Calculated properties

GaAs covered by a-Ba0.6Si0.4O1.4
functional: r²SCAN with hybrid band edges
remark: a learned potential made the glass; this method failed its lab check
electron barrier: 2.53 eV
hole barrier: 2.516 eV

BaNiF6(11-20) [R-3m] with a Ta2Se(001) [P4/nmm] overlayer
functional: r²SCAN+rVV10
shortest distance across: 2.08 Å
interface dipole: -3.28 eV

MgPSe3/BiOI van der Waals heterostructure
functional: r²SCAN+rVV10 with HSE06 band edges
remark: this method failed a lab check: barrier for holes
hole barrier from the lower sheet into the upper: -0.197 eV

BeO(11−20)/RuAl(110) interface
functional: r²SCAN+rVV10 with HSE06 band edges
electron barrier: 5.07 eV

interface between WNi4 and AlN(000-1)
functional: DFT (r2SCAN)
interface energy: 2.68 J/m²

In0.9375Al0.0625As0.625P0.375/InP on InP(001)
functional: HSE06 + SOC
electron barrier from the first layer into the second: 0.209 eV
hole barrier from the first layer into the second: 0.340 eV
calculated first layer's gap: 0.835 eV
calculated second layer's gap: 1.384 eV

GaN(110) [F-43m] with a W2C(010) [Pbcn] overlayer
functional: r²SCAN+rVV10
shortest distance across: 2.05 Å
interface dipole: 0.20 eV

InN(0001)A [P63mc] with a Ra(111) [Im-3m] overlayer
functional: r²SCAN+rVV10 with HSE06 band edges
remark: this method failed a lab check: a barrier's change between two metals on one substrate
electron barrier: -0.94 eV
hole barrier: 1.63 eV